First-principles data

compound  theory  shortest bond from adsorbate W to surface Si [Å]  longest C-C bond length within the adsorbate [Å]
W((CH3)3CN)2(N(CH3)2)2 adsorbed on Si-terminated tetragonal WSi2(112)  rev-vdW-DF2  2.80  1.54